First-principles data

Task: estimate the BKS (force field) result for low quartz (silicon(IV) oxide).
Answer: relative energy vs. the P6322 polymorph -83.25 meV per atom